According to r²SCAN, ZrO₂:Y (Pca2₁, 6.25% cation-site substitution, 1.56% of O sites vacant for charge balance) (on a (001) polar-phase template at 0% epitaxial strain, in its own energetically favored orientation, one Zr₃₀Y₂O₆₃ quasirandom configuration) (remark: not checked against measurements) has a relative energy (polar Pca2_1 film = 0) of 0.0 meV per formula unit. According to ωB97M-V/C-PCM//B3LYP-D4 with no outer waters, the substitution of H₂O in [Mg(H₂O)₆]²⁺ by Cl⁻ to give [MgCl(H₂O)₅]⁺ in water (remark: the same calculation in ωB97M-V/SMD missed its lab check) has a common logarithm of the equilibrium binding constant at 25 °C of 3.9. At the r2SCAN+rVV10 level, HCl adsorbed on hydroxylated MgO(111), with 13.1 bridging OH per nm² (molecularly adsorbed at 1.09 per nm²) (remark: at best metastable, as a reacted form is lower in r2SCAN+rVV10) shows a surface distortion energy of 0.01 eV, an adsorbate deformation energy of 0.00 eV, a ΔE_int of the deformed adsorbate and slab of -0.16 eV, a nonlocal dispersion contribution to the adsorption energy of -0.09 eV, a ZPE change on adsorption of 0.03 eV and a highest harmonic wavenumber of the adsorbate of 2946 cm^-1. According to ωB97X-D3(BJ), gaseous HfF(NH2)⁻ (doublet, anion of: amidofluorohafnium) has a vibrational zero-point energy of 0.656 eV, a min. harmonic vib. freq. of 83 cm^-1 and a maximum harmonic wavenumber ν̃_max of 3646 cm^-1. According to r2SCAN+rVV10, acetic acid adsorbed on hydroxylated monoclinic HfO2(001), with 7.6 bridging OH per nm² (molecularly adsorbed at 0.95 per nm²) (remark: not checked against measurements; at best metastable, as a reacted form is lower in r2SCAN+rVV10) has an adsorption energy, negative when adsorption is favourable of -1.39 eV. According to LAK on r2SCAN geometries, β-Ga2O3 (C2/m) with Zr on 1.67% of the Ga sites (6.3×10²⁰ cm⁻³) (periodic array of neutral dopants, site beside 6 O, at the undoped r2SCAN lattice, no spin-orbit coupling) (remark: the same calculation in HSE06 missed its lab check) has a theoretical energy gap change due to doping, between the band edges of host character of 0.056 eV. At the ωB97M-V//r2SCAN+rVV10 level, dichlorobis(cyclopentadienyl)hafnium adsorbed on hydroxylated m-ZrO₂(-111) surface (4.5 bridging OH/nm²) (1.33 nm² supercell) (remark: not checked against measurements; includes a rearrangement of the surface) shows a molecular adsorption energy (negative if bound) of -1.76 eV. At the r2SCAN on HSE06 geometries level, a pair made of F replacing O and N replacing O in wurtzite zinc oxide (space group P6₃mc, hexagonal) (charge +1, spin 1/2, about Cs symmetry, nucleus: O with 4 Zn at 1.93 to 1.98 Å, 3.21 Å from the atom with the most spin, mean of 2 alike) (remark: in a test radical the isotropic part was over 25% off the all-electron value) shows a ¹⁷O hyperfine coupling (A_xx + A_yy + A_zz)/3 of -1.80 MHz and an electron–nuclear dipolar coupling constant T for ¹⁷O (A∥ = A_iso + 2T) of -2.30 MHz. According to HSE06 (relaxed in HSE06), H interstitial in 5:1:6 (In:Ga:Zn) amorphous In-Ga-Zn oxide (remark: a learned potential made the glass; probably too shallow; leaves out levels buried in the valence band) has a standard deviation over sites of the occupied Kohn-Sham level of H, charge -1 of 0.12 eV. According to ωB97M(2)//PBE0-D3(BJ), the gas-phase reaction Ag(iPr-amd) → Ag + iPr-amd (iPr-amd: N,N'-diisopropylacetamidinato) (remark: not checked against measurements) has a bond strength as the dissociation enthalpy at T = 298 K of 208.5 kJ/mol. At the PBEsol + transition-state theory with r2SCAN vibrations level, the Cu vacancy on Al-terminated D513 Cu2Al3(0001) (bulk-truncated surface) (remark: the same calculation in r2SCAN missed its lab check on pure metals' adatoms; its lowest form is Al vacancy plus Al on Cu's site; a lower path may exist; another, rearranged cut of this plane is lower; this ideal face wouldn't be stable in equilibrium) shows a common logarithm of the diffusion coefficient of the individual defect in cm²/s at 300 °C of -13.9, a log₁₀ δD (surface mass transport, cm³/s, 100 °C, stoichiometric) of -41.9, a log₁₀ δD (surface mass transport, cm³/s, 300 °C, stoichiometric) of -29.7 and a log₁₀ δD (surface mass transport, cm³/s, 400 °C, stoichiometric) of -26.3. At the RPBE//r2SCAN+rVV10 level, the reaction N-H* + Ta(NMe2)5 → N-Ta(NMe2)4* + HNMe2 (first ligand exchange) on β-Si₃N₄(0001) terminated with 6.0 NH₂ and 6.0 NH groups per nm² (1.50 nm² surface cell) (remark: r2SCAN+rVV10 missed its lab check on barriers) shows an energy barrier measured from the adsorbed state of 2.71 eV, an E_TS − E(separated reactants) of 3.23 eV and an activation energy of the reverse reaction starting from the adsorbed products of 0.29 eV. At the DLPNO-CCSD(T)/CBS//B3LYP-D4 plus ωB97M-V/SMD solvation level, the aqueous cleavage of the Si-O bond of Si(CH3)3-OSi(OH)3 (a cluster model of a silylated oxide or low-k film) by water (pure water, 3 explicit water molecules added, direct reaction, no adduct formed) (remark: this method missed its lab check; the change with temperature is unreliable) shows a lg(k/s⁻¹) per bond from Eyring theory in pure H2O at 80 °C of -11.6 and a lg(k/s⁻¹) per bond from Eyring theory in pure H2O at 160 °C of -8.6. At the GGA-PBEsol level, a pseudomorphic Ir film on the bare MgO(100) surface (remark: the same calculation in r2SCAN+rVV10 missed its lab check on wetting; a layer relaxed to another structure in this method) shows an incremental formation energy per atom of layer 1 vs. unstrained bulk metal (negative values indicate wetting) of 3.50 eV, a film growth energy per atom for monolayer 2, referenced to the relaxed bulk metal of -0.25 eV, a change in surface energy on adding the first monolayer, relative to the bulk metal of 6.38 J m-2 and a binding energy per atom of the first monolayer relative to free atoms (positive = bound) of 4.87 eV. At the r2SCAN with a full core hole level, an O atom (neighbours Ga at 1.85 Å (which has 4 O), Ga at 1.91 Å (4 O), Ga at 1.91 Å (4 O)) in a-InGaO (In:Ga = 1:1) (no defects, quench #2, broadening = 1 eV, energy calibrated to expt. ZnO peak) (remark: not checked against measurements; a learned potential made the glass) shows an O K-edge absorption cross section at the 1st of 3 peaks of 1.52 Mb, an O K-edge absorption cross section at the 2nd of 3 peaks of 0.49 Mb and a σ_peak (O K-edge XAS, peak 3 of 3) of 0.41 Mb. According to harmonic transition-state theory on RPBE//rev-vdW-DF2, Ta(NH₂)Br₂* isomerization to Ta(HBr)(NH)Br* on ε-TaN(10-11) (N termination) (remark: only an estimate, as no saddle converged) has a decadic logarithm of the forward rate coefficient in s⁻¹ at 200 °C of -1.9, a decadic logarithm of the forward rate coefficient in s⁻¹ at 300 °C of 0.7, a decadic logarithm of the forward rate coefficient in s⁻¹ at 400 °C of 2.6 and a log10 of the reverse rate constant in s⁻¹ at 300 °C of 11.8. According to GGA-PBEsol, substitutional H (H_Al) in the off-centre configuration in zirconium trialuminide (space group I4/mmm, tetragonal) (Al on 4e sites, Al3Zr prototype (D0_23)) (remark: not checked against measurements) has a formation energy relative to the most stable H site in the extreme Al-rich limit, where a native defect has zero formation energy of 1.68 eV, a formation energy relative to the most stable H site in the extreme Zr-rich limit, where a native defect has zero formation energy of 0.81 eV and a formation energy relative to the most stable H site, at the midpoint of the chemical potential range of 1.25 eV. At the r2SCAN+rVV10//PBE0-D3(BJ) level, the gas-phase reaction AlH(CH3)Br → Al(CH3) + HBr (remark: the same calculation in ωB97M-V missed its lab check) shows a reaction enthalpy Δ_rH at T = 298 K of 292.4 kJ/mol. At the ωB97X-D3(BJ) level, gaseous MoO2(NH2NH)Cl shows a net dipole moment of 6.10 D. According to HISS, V_Zn decorated with H near the a-Al₂O₃/a-InGaZn₄O₇ interface (2.4 Å from interface 1 on the amorphous InGaZn₄O₇ side) (remark: one site in one model; includes a wider rearrangement of the stack; not checked against measurements) has a passivation reaction energy referenced to H₂ molecules, with the Fermi level at mid-gap of amorphous InGaZn₄O₇ (negative = exothermic) of -2.36 eV. According to transition-state theory on rev-vdW-DF2//r2SCAN+rVV10, the reaction Ru(tmm)(CO)3 → Ru(tmm)(CO)2* + CO (Ru(tmm)(CO)3 = tricarbonyl(trimethylenemethane)ruthenium) at a full inhibitor layer of bis(dimethylamino)dimethylsilane (bound by SiMe2(NMe2)2 + H* → SiC4H12N* + C2H7N; 1.8 per nm²), less one molecule per cell, on amorphous Al₂O₃ with 7.2×10¹⁴ OH/cm² (at a gas pressure of 10 Pa, in a 1.11 nm² simulation cell) (remark: not checked against measurements; an unconfirmed saddle; one patch of a glass that a learned potential made; the slab has a lower form; with estimated vibrations) has a lg(r_net / s⁻¹) per site, competing pathways excluded, T = 150 °C of -11.4, a lg(r_net / s⁻¹) per site, competing pathways excluded, T = 250 °C of -9.3 and a lg(r_net / s⁻¹) per site, competing pathways excluded, T = 350 °C of -7.8. According to r2SCAN + transition-state theory, H interstitial in 4:2:3 (In:Ga:Zn) amorphous In-Ga-Zn oxide (independent structural model 6 with 168 atoms) (remark: a learned potential made the glass; not checked against measurements) has a hydrogen/deuterium diffusion coefficient ratio, D_H/D_D, at 100 °C of 1.7, a hydrogen/deuterium diffusion coefficient ratio, D_H/D_D, at 200 °C of 1.5, a hydrogen/deuterium diffusion coefficient ratio, D_H/D_D, at 300 °C of 1.5 and a hydrogen/deuterium diffusion coefficient ratio, D_H/D_D, at 400 °C of 1.4. At the r²SCAN level, the twin boundary on the (001) plane of β-Ga₂O₃ (remark: not checked against measurements; the cut leaves faces that lie above the crystal's plain ones) shows a work of separation into two free surfaces of 2.67 J m-2. According to r2SCAN on HSE06 geometries, a N vacancy in disilicon dinitride oxide (space group Cmc2₁, orthorhombic) (charge +2, spin 1/2, about C1 symmetry, nucleus: Si with 1 O at 1.62 Å and 3 N at 1.71 to 1.75 Å, 2.91 Å from the atom with the most spin) (remark: this charge is never the stable one) has a local spin population from Voronoi analysis of 0.006 electrons. At the ωB97M-V//ωB97X-D3(BJ) level, the OH⁺ + Cr dissociation channel of gaseous Cr(OH)⁺ (remark: not checked against measurements) shows a reaction energy for dissociation at 0 K of 9.13 eV. At the HSE06 (relaxed in HSE06) level, oxygen vacancy in amorphous In–Ga–Zn–O (In:Ga:Zn = 5:1:3) (Fermi level at the conduction band edge, relative to ½O₂) (remark: a learned potential made the glass; not checked against measurements) shows a site-to-site variation (standard deviation) of ΔH_f for the defect with charge +2 of 0.57 eV. According to PBEsol on r2SCAN geometries, an excess Sn atom in non-crystalline W₂N (initially placed in the largest voids and relaxed, averaged over sites) (remark: the same calculation in r2SCAN missed its lab check; a learned potential made the glass; a lower path may be missing; the glass settled further at some sites; single hops understate the barrier to diffusion) has a migration barrier of the lowest-energy single hop, relative to its starting site of 2.86 eV and a solution energy at the transition state of the lowest-barrier hop (bulk Sn reference) of 3.49 eV. At the r2SCAN+rVV10//rev-vdW-DF2 level, Mo(NH2)(PF3)3 adsorbed on Mo/N-terminated β-Mo2N(001) (remark: the same calculation in rev-vdW-DF2 missed its lab check) shows a formation energy E_f with respect to solid molybdenum and gaseous HF, PH₃, NH₃ and H₂ of -9.91 eV. At the r²SCAN level, 6.7 O atoms/nm² at the interface between CsCl-type RuSi(110) and CsCl-type RuSi(110) (bottom layer named first, in-plane close-packed directions parallel) (remark: an idealized interface; a lower structure may exist) shows an areal Bader charge density of the O of -10.4 e/nm². At the r2SCAN+rVV10 level, scandium-doped wurtzite AlN, 16.7% of cation sites, column-ordered along the c direction (σ = 0, Al₄₀Sc₈N₄₈ supercell) shows a basal-plane static dielectric constant at fixed strain of 8.68 and a κ_33 (static, fixed strain) of 10.99. At the transition-state theory on optB88-vdW//r2SCAN+rVV10 level, the reaction SiH2I2 → SiH2I* + I* at a full inhibitor layer of aniline (bound by aniline → C6H6N* + ½ H2; 2.0 per nm²), less one molecule per cell, on clean tungsten (110) surface (at a gas pressure of 10 Pa, in a 1.48 nm² simulation cell) (remark: not checked against measurements; an upper limit; other bonds change too; with estimated vibrations) shows a lg(r_net / s⁻¹) per site, competing pathways excluded, T = 250 °C of 4.1, a lg(r_net / s⁻¹) per site, competing pathways excluded, T = 400 °C of 4.1 and a lg(r_net / s⁻¹) per site, competing pathways excluded, T = 550 °C of 4.0. According to r²SCAN, Pca2_1 HfO₂:Sn with 6.25% Sn on the cation sublattice and 1.56% uncompensated O vacancies on the O sublattice (stress-free, single Hf₃₀Sn₂O₆₃ special quasirandom structure, collective polarization reversal through the nonpolar tetragonal intermediate) (remark: not checked against measurements; the tetragonal structure is distorted) has a ferroelectric switching barrier of 70.3 meV per formula unit, a relative energy of the reversed state (initial state = 0, dopants not redistributed) of 28.4 meV per formula unit and a spontaneous polarization P_s (half the switched charge along c) of 46.7 μC/cm2.